compound & space group & functional & density of states within about 0.4 eV of the Fermi level [states/eV per atom] \\
\hline
Li$_{2}$CaAsP & Cm & rev-vdW-DF2 & 0.173 \\
Sc$_{4}$SiPS$_{2}$ & F222 & r²SCAN & 0.237 \\
Mg$_{8}$Ag$_{6}$AlGa & I4/mmm & TM & 0.300 \\
TaNb$_{6}$MoC$_{4}$ & P3m1 & HSE & 0.285 \\